formula, case, theory, remark, ¹⁷O quadrupole coupling constant (C_Q) [MHz], quadrupolar asymmetry parameter η_Q
a-InGaZnO4 (cooling rate 270 K/ps), "O atom (bonded to 1 In, 2 Ga and 1 Zn; to 1 In and 2 Ga without the defect; 3.36 Å from the defect) at an O vacancy holding two H (charge +2; as one H on metal and a hydroxyl; the missing O was bonded to 2 In, 1 Ga and 1 Zn; nearest metals Ga at 1.7 Å, Zn at 2.2 Å, In at 2.3 Å, In at 2.3 Å and In at 3.7 Å)", r2SCAN, such values missed their lab check; a learned potential made the glass, -3.53, 0.77